First-principles data

crystal; system; method; remark; result
ReO3-type ScF₃ (110)/SnSe (100) [Pnma] stack; -; r2SCAN+rVV10; -; "work of separation W_sep 0.12 J/m2; shortest interatomic distance across the interface 2.98 angstrom; interfacial dipole 0.31 eV"
PbWO₄ (001) covered by Mo (110); -; r2SCAN+rVV10; -; metal–substrate distance 1.72 angstrom
Pnnm CuSe2(010) on P-3m1 Sm2O2S(01-11); -; r2SCAN+rVV10 with HSE06 band edges; "this method failed a lab check: a barrier's change between two metals on one substrate; 4f levels left out"; "electron barrier height 3.15 eV; hole barrier height 0.78 eV"
hexagonal Co (0001)/rhombohedral CdCl₂ (0001) stack; -; r2SCAN+rVV10; this method failed a lab check: work of separation; work of separation W_sep 0.32 J/m2
Ti(0001) on WB(112) (α-MoB structure); -; r2SCAN+rVV10; this method failed its lab check; "work of separation W_sep 5.23 J/m2; effective work of adhesion min(W_sep, 2γ_metal) 4.81 J/m2; contact angle 0 degrees"
4H-structured SiC (101̄0) covered by CoAl (110); -; r2SCAN+rVV10; this method failed its lab check; "work of separation W_sep 2.97 J/m2; effective work of adhesion min(W_sep, 2γ_metal) 2.97 J/m2; contact angle 84 degrees"
C-terminated WC (0001) covered by W (110); -; r2SCAN+rVV10; -; "work of separation W_sep 8.58 J/m2; effective work of adhesion min(W_sep, 2γ_metal) 7.82 J/m2; contact angle 0 degrees; metal–substrate distance 1.44 angstrom"
crystalline Ti₃AlN₄/ZrO₂, with 2 O/nm² at the interface; -; DFT-r2SCAN; "a learned potential made the glass; this method failed its lab check"; effective work function 3.972 eV
zircon-type HfSiO₄ (101) on top of tetragonal MgSiAs₂ (110); -; r2SCAN+rVV10 with HSE06 band edges; -; "valence band offset (film relative to the substrate) -3.85 eV; conduction band offset (film relative to the substrate) 1.68 eV"
crystalline Mo3NbN4 on amorphous Al2O3 with 2 O/nm² between them; -; r2SCAN with HSE06 band edges; "a learned potential made the glass; doubtful"; hole barrier height 4.015 eV
substitutional Sn on the Si site at the NiSi(101)/Si(111) interface; 2D concentration of 1.95×10¹⁴ atoms per cm²; DFT-r2SCAN; "an idealized interface; this method failed its lab check"; "electron barrier height 0.34 eV; ΦBp 0.44 eV"
O in place of As at the interface of Pt(001) on GaAs(001); 1.56×10¹⁴ per cm²; DFT-HSE06; "a coarse k-mesh; a lone dopant may differ; an idealized interface; the same calculation in r2SCAN failed its lab check on Si and Ge"; n-type SBH modulation by the interfacial dopant, relative to the undoped contact -0.27 eV
tetragonal Y₂Ge₂O₇ (001)/cubic LaP (100) stack; -; r2SCAN+rVV10; -; shortest interatomic distance across the interface 2.33 angstrom
Si₀.₈Ta₀.₂O₂.₁ gate dielectric on GaSb; -; dielectric-dependent PBE0; "a learned potential made the glass; this method failed its lab check"; calculated band gap of the dielectric 8.245 eV
Cu3Au-type HfIr₃ (100)/fcc Co (100) stack; -; r2SCAN+rVV10; -; "work of separation W_sep 4.97 J/m2; shortest interatomic distance across the interface 2.44 angstrom; V_CPD 0.67 eV"
amorphous Er0.7Zn0.3O1.35 on Si; -; r2SCAN with hybrid band edges; "a learned potential made the glass; this method failed its lab check; 4f levels left out"; "conduction band offset (insulator relative to the semiconductor) 0.82 eV; valence band offset (semiconductor relative to the insulator) 2.91 eV"
B3 AlSb (110) on top of chalcopyrite CuAlTe₂ (110); -; DFT-HSE06; -; valence band offset (film relative to the substrate) 0.35 eV
orthorhombic Ba₂ZnAs₂ (010)/tetragonal Zr₃GeO₈ (101) stack; -; r2SCAN+rVV10; -; "work of separation W_sep 1.39 J/m2; shortest interatomic distance across the interface 2.47 angstrom; interfacial dipole -0.83 eV"
crystalline Hf₃Al/ZrO₂, with 2 O/nm² at the interface; -; DFT-r2SCAN; "a learned potential made the glass; this method failed its lab check"; effective work function 3.743 eV
Re₃Fe/SiO₂; -; DFT-r2SCAN; a learned potential made the glass; "effective work function 4.362 eV; Φm of the separated electrode 4.529 eV"
PbSnO3/La0.5Bi0.5ScO3 on La0.5Bi0.5ScO3(001); -; a dielectric-dependent hybrid + spin-orbit coupling; -; "valence band offset (first layer relative to the second layer) -0.114 eV; calculated band gap Eg of the first layer 3.020 eV; calculated band gap Eg of the second layer 3.841 eV"
hexagonal Na₃P (101̄0) on top of trigonal MgAl₂C₂ (0001); -; r2SCAN+rVV10 with HSE06 band edges; -; "valence band offset (film relative to the substrate) -0.13 eV; conduction band offset (film relative to the substrate) -1.49 eV"
Al₃Mo/HfSiO₄; -; DFT-r2SCAN; a learned potential made the glass; "Φm of the separated electrode 4.205 eV; unrelaxed W_sep 1.023 J/m2"
P42/mnm MgSb2O6(100) on P63/mmc BaAgSb(10-10); -; r2SCAN+rVV10; -; "work of separation W_sep 1.42 J/m2; shortest interatomic distance across the interface 2.09 angstrom; interfacial dipole 3.01 eV"
InAlAs₂ (001) with a ZrGe overlayer; -; DFT-r2SCAN; -; γ_int 0.47 J/m2
orthorhombic PtF₄ (100)/α-Li₂O (111) stack; -; r2SCAN+rVV10; -; "work of separation W_sep 1.28 J/m2; shortest interatomic distance across the interface 1.90 angstrom; interfacial dipole 5.63 eV"
AlMo/Al₂O₃; -; DFT-r2SCAN; "a learned potential made the glass; this method failed a lab check: effective work function on HfO₂"; effective work function 3.711 eV
amorphous Al0.6Hf0.4O1.7 on InGaAs2; -; r2SCAN with hybrid band edges, after melting in r2SCAN; this method failed its lab check; "conduction band offset (insulator relative to the semiconductor) 2.966 eV; valence band offset (semiconductor relative to the insulator) 3.324 eV"
InAlAs (18.75% In)/AlAs, pseudomorphic on In₀.₁₈₇₅Al₀.₈₁₂₅As(110); -; HSE06 + spin-orbit coupling; -; "conduction band offset (second layer relative to the first layer) -0.119 eV; valence band offset (first layer relative to the second layer) 0.079 eV; calculated band gap Eg of the first layer 1.975 eV; calculated band gap Eg of the second layer 1.935 eV"
La₀.₉Sn₀.₁O₁.₅₅ gate dielectric on GaN; -; r2SCAN with hybrid band edges; a learned potential made the glass; valence band offset (semiconductor relative to the insulator) 0.354 eV
AlAs (110) with a WGe₂ overlayer; -; r2SCAN with HSE06 band edges; "this method failed a lab check: a barrier's change between two contacts on one III–V crystal; this method failed a lab check: a barrier's change between two nitrides or other such compounds on Si or Ge"; "electron barrier height 0.96 eV; hole barrier height 1.03 eV"
tetragonal Zr₂Si (101)/orthorhombic CdP₂ (100) stack; -; r2SCAN+rVV10; this method failed a lab check: work of separation; work of separation W_sep 1.85 J/m2